First-principles data

r2SCAN run on Ti₂AgNiAl₂ (P6̄m2, #187) finished: volume per atom = 15 Å^3/atom
HSE06 run on ZnIn₂O₂Se₂ (C2, #5) finished: volume per atom = 22 Å^3/atom
PBEsol run on CdPbSb₂ (I4̄2d, #122) finished: volume per atom = 36 Å^3/atom
PBEsol run on Sr₂AgCuSe₄ (C2/m, #12) finished: volume per atom = 26 Å^3/atom